According to r²SCAN+D3(BJ), C4O2S4 (space group P21/c) has a mean electron mass of 2.30 m_e.
According to HSE06 hybrid DFT, Ti<sub>2</sub>Cr<sub>2</sub>CN<sub>3</sub> (space group Cmm2, #35) (uniaxial [001] strain of +1.5%) has a largest spin moment on one atom of 2.694 μB.